First-principles data

α-quartz SiO2, H–O defect pair (H_i–O_i), total magnetization (μB): 0 for q = +1, 1 for q = 0, metastable minimum for q = 0
functional: DD-r2SCAN
remark: a lower electronic state was found; one vibration describes it poorly; from an extrapolated curve; such barriers missed their lab check, and real ones can be far lower
classical e⁻ capture barrier (CCD curve crossing, q_initial = +1): 0.07 eV

the sublimation Mo4F20(s) → Mo4F20(g), molecular crystal, space group C2/m, 1 formula unit per primitive cell
functional: PBE0-D4//rev-vdW-DF2
remark: the same calculation in rev-vdW-DF2 missed its lab check on differences between like compounds
ΔE_sub (static, no vibrations): 102.7 kJ mol⁻¹
subl. enthalpy (298 K): 97.6 kJ mol⁻¹
D4 dispersion contribution to the static sublimation energy: 118.0 kJ mol⁻¹

180° domain wall on the (11-20) plane in wurtzite Al0.250In0.750N, a-plane (armchair) inversion domain boundary, one random occupation of 240 lattice sites
functional: LDA on r2SCAN+rVV10 geometries
remark: not checked against measurements
domain wall energy: 269 mJ/m²
mean energy barrier for one-step propagation of a planar domain wall: 267 mJ/m²

TiN(111), with a full layer of NH in the places of the next N, etch step *Ti + *NH2 + HF(g) → *Ti-F + NH3(g) (HF turning NH2 into NH3; once the site has reacted with 1 HF), cell area 0.93 nm²
functional: rev-vdW-DF2//r2SCAN+rVV10
remark: not checked against measurements; a better way to the gas may need less
maximum energy climb along the path through desorption, from any state to a later one: 0.97 eV

Ru growth on Ru(10-15) by thermal ALD, half-cycle A: RuO4, half-cycle B: Si2H6, doses: 10 Pa for 2 s then 100 Pa for 10 s, with 5 s purges
functional: a mean-field microkinetic model on RPBE//rev-vdW-DF2 (worse than guessing on published processes)
remark: this model missed its lab check; every site acts as a step edge in the model; saturation is unsure, as dense layers rebuild the surface; no growth of Ru, with solid SiO2 favoured; that may be false, as this functional puts deposition too far uphill
net Ru deposition per ALD cycle at 100 °C: 0.00 atoms/nm²
net Ru deposition per ALD cycle at 200 °C: -0.14 atoms/nm²

amorphous TiO2 with 4.1 OH per 100 Å² of surface, reaction [C6H6N]* + MoO2Cl2 → Cl* + [C6H6N]MoO2Cl at a full inhibitor layer of aniline (bound by aniline + OH* → C6H6N* + H2O; 2.7 per nm²), less one molecule per cell,, supercell area of 1.46 nm²
functional: optB88-vdW//r2SCAN+rVV10
remark: not checked against measurements; one patch of a glass that a learned potential made; the separated products may be too high
ΔE_rxn (separated reactants → separated products): -0.21 eV

Hf(OH)2 + Cl channel of gas-phase HfCl(OH)2 dissociation
functional: r2SCAN-D4//ωB97X-D3(BJ)
remark: not checked against measurements
BDE at 0 K: 5.65 eV

ZrF2Cl + F channel of gas-phase ZrF3Cl dissociation
functional: ωB97M-V//ωB97X-D3(BJ)
remark: not checked against measurements
BDE at 0 K: 6.62 eV

3C-SiC, substitutional Ge impurity at the C site (GeC), charge state +2, 2 unpaired electrons, free-carrier scattering neglected, defect concentration 1 × 10²⁰ cm⁻³
functional: PBEsol (partly with r2SCAN force constants) + T-matrix and Boltzmann transport
remark: the same calculation in r2SCAN missed its lab check on dopants that give free carriers; leaves out scattering by the defect's spin or reorientation; rough, as its electronic state depends on the k-points
average defect scattering rate of 2 THz phonons from mass contrast alone: 0.41 ns⁻¹
average defect scattering rate of 3 THz phonons from mass contrast alone: 2.8 ns⁻¹
average defect scattering rate of 4 THz phonons from mass contrast alone: 15 ns⁻¹
average defect scattering rate of 6 THz phonons from mass contrast alone: 220 ns⁻¹
average defect scattering rate of 8 THz phonons from mass contrast alone: 92 ns⁻¹
average defect scattering rate of 12 THz phonons from mass contrast alone: 66 ns⁻¹

free-standing (100) slab of antipolar orthorhombic (Pbca) ZrO2 with 6 cation layers, 2 O removed from each face of the 27 Å² slab cell with 2 F added for each one, indexed using cell edges of 10.1, 5.3 and 5.1 Å
functional: HSE06 on r2SCAN+rVV10 geometries
remark: this method missed its lab check; the k-mesh can miss a band edge
ionization energy (IE) from the bulk VBM to the mean vacuum level of the two faces: 8.86 eV

YRh2Si in P6_3/mmc, #194, r2SCAN-optimized geometry
functional: PBEsol
specific Sharvin conductance, (0001) plane: 0.476 ×10¹⁵ S/m²
specific Sharvin conductance, (10-10) plane: 0.171 ×10¹⁵ S/m²
specific Sharvin conductance, (11-20) plane: 0.173 ×10¹⁵ S/m²
specific Sharvin conductance, (10-11) plane: 0.223 ×10¹⁵ S/m²

gaseous Ru(OMe)3, name: trimethoxoruthenium
functional: ωB97X-D3(BJ)
vibrational zero-point energy: 3.420 eV

the gas-phase ion-pair formation e⁻ + Nb(NtBu)F2 → Nb(NtBu)F⁺ + F⁻ + e⁻
functional: PBE0-D3(BJ)//ωB97X-D3(BJ)
remark: not checked against measurements
thermodynamic threshold (T = 0 K): 9.88 eV

ZnInGaO4 in R3m, #160, substitutional F impurity at the O site (FO), direction-averaged, ordered crystal model, O site in a 1 Ga/3 Zn coordination shell, defect charge q = +1, N_def = 1×10^20 cm^-3, phonon-electron scattering omitted
functional: HSE06 (partly with r2SCAN force constants) + T-matrix and Boltzmann transport
remark: the same calculation in r2SCAN missed its lab check on dopants that give free carriers; the defect's scattering is probably a little low; the real, disordered material conducts heat much less well
lattice contribution to the thermal conductivity at 200 K: 36.1 W/(m·K)
lattice contribution to the thermal conductivity at 400 K: 15.9 W/(m·K)
lattice contribution to the thermal conductivity at 600 K: 10.3 W/(m·K)

amorphous mixed oxide of indium, gallium and zinc in the atomic proportions 3:1:1, In atom (bonded to 6 O; 3.92 Å from the defect) at an O vacancy holding one H (charge -1; as H on metal; the missing O was bonded to 2 In and 2 Zn; nearest metals Ga at 1.6 Å, In at 1.6 Å, Zn at 2.1 Å, Ga at 3.2 Å and Zn at 3.4 Å)
functional: r²SCAN
remark: such values missed their lab check, which had only other elements; a learned potential made the glass; it may ionize in a larger cell; metals trap two of the electrons, and in HSE06 such forms are almost never as stable as charge +1
C_Q (e²qQ/h) of ¹¹⁵In: 158 MHz
EFG tensor asymmetry: 0.60

Ni5Ga3Sn2 in Cmcm, r2SCAN structure, axes a < c < b
functional: r²SCAN
resistivity–mean free path product for transport along a, constant-λ approximation: 9.11 ×10⁻¹⁶ Ω m²
ρλ along the b axis at constant λ: 15.5 ×10⁻¹⁶ Ω m²
c-axis ρ₀λ figure of merit in the constant-mean-free-path approximation: 18.6 ×10⁻¹⁶ Ω m²
product of bulk resistivity and electron mean free path ρ0λ (constant λ, conductivity averaged over directions): 13.2 ×10⁻¹⁶ Ω m²

free-standing monolayer WSe2 (2H) under 4% biaxial tension
functional: r2SCAN+rVV10
remark: such values missed their lab check
VBM w.r.t. vacuum: -5.40 eV

C in Fd-3m, Mg on C's site, charge +1, 3 unpaired electrons, no free-carrier scattering, 1e20 defects/cm³
functional: HSE06 (partly with r2SCAN force constants) + T-matrix and Boltzmann transport
remark: the same calculation in r2SCAN missed its lab check on dopants that give free carriers; leaves out scattering by the defect's spin or reorientation; from a small supercell, whose images affect the defect strongly
mode-averaged phonon-defect scattering rate at 4 THz with only the interatomic force constants (IFCs) perturbed: 1.3 ns⁻¹
mode-averaged phonon-defect scattering rate at 6 THz with only the interatomic force constants (IFCs) perturbed: 20 ns⁻¹
mode-averaged phonon-defect scattering rate at 8 THz with only the interatomic force constants (IFCs) perturbed: 570 ns⁻¹
mode-averaged phonon-defect scattering rate at 12 THz with only the interatomic force constants (IFCs) perturbed: 60 ns⁻¹
mode-averaged phonon-defect scattering rate at 16 THz with only the interatomic force constants (IFCs) perturbed: 120 ns⁻¹
mode-averaged phonon-defect scattering rate at 24 THz with only the interatomic force constants (IFCs) perturbed: 110 ns⁻¹

titanium-doped ZrO2, antipolar orthorhombic phase (Pbca), dopant concentration 6.25% of cation sites, in-plane cell vectors of the polar phase's (001) plane scaled by -1% biaxial strain, own orientation of lowest energy, one special quasi-random Zr30Ti2O64 cell
functional: r2SCAN+rVV10
average AIM (Bader) charge of Ti: 2.36 e
average AIM (Bader) charge of Zr: 2.69 e
average AIM (Bader) charge of O: -1.33 e

bare α-Al2O3(0001), reaction AlCl3* + CO(g) → AlCl3(CO)* at a top Al atom (originally bonded to 3 O), 1.37 nm² cell
functional: r2SCAN+rVV10
remark: not checked against measurements; a state may be metastable
reaction energy ΔE for taking up the ligand: 2.21 eV

the gas-phase dissociative ionization e⁻ + Hf(vinyl)(OMe)3 → Hf(OMe)3 + C2H3⁺ + 2 e⁻
functional: PBE0-D3(BJ)//ωB97X-D3(BJ)
remark: not checked against measurements
thermodynamic threshold (T = 0 K): 12.31 eV

interstitial N atom beneath the θ-CuAl2(001) surface with Al termination, N coverage 5.5 atoms/nm² (4 per cell), most weakly bound atom at its most stable subsurface site within 2.15 Å of the surface, the rest staying adsorbed
functional: rev-vdW-DF2
remark: a whole plane shifted sideways, so it may depend on the slab's size
N height above the topmost atoms of the clean surface: -1.46 angstrom
N–Al NN distance: 1.88 angstrom
minimum separation between this N and the remaining N adatoms: 2.95 angstrom
atoms-in-molecules (AIM) charge of nitrogen: -2.36 e

S substituting for Co at the coincidence interface of Si-terminated CoSi2(111) with Ti(0001), substituted for Co at a distance of 1.6 Å from the interface, solute areal density 1/(0.86 nm²), lattice-matched with 7:12 surface cells at a relative rotation of 10.9°, Ti lattice strained -2.2% and -2.2%
functional: r²SCAN
remark: not checked against measurements; an idealized interface, with no sites tried inside the Ti; the partner has distorted; a lower, rearranged form isn't counted; the host has moments that may be an artifact; the interface was relaxed in a higher electronic state
energy of the segregated solute minus that of the solute on a substitutional site in bulk CoSi2: -0.04 eV

post-reaction complex for the gas-phase silyl transfer WOF4 + SiH4 → WO(SiH3)F3 + HF, multiplicity: singlet
functional: ωB97X-D3(BJ)
distance between the W and F atoms whose bond is broken in the reaction: 2.57 angstrom
Mayer bond order of the W–F bond broken in the reaction: 0.18
distance between the H and Si atoms whose bond is broken in the reaction: 4.03 angstrom
Mayer bond order of the H–Si bond broken in the reaction: 0.00
W–Si distance (bond formed in the reaction): 2.58 angstrom
bond order (Mayer) of the W–Si bond formed on going from reactants to products: 0.94